Benchmark for TmAgSe2 (P212121)

Density: calculated: DFT-PBEsol 7.718 g/cm³; DFT-r2SCAN 7.48 g/cm³ | lab: 7.35 g/cm³ (orthorhombic, AgErSe2 type, X-ray density)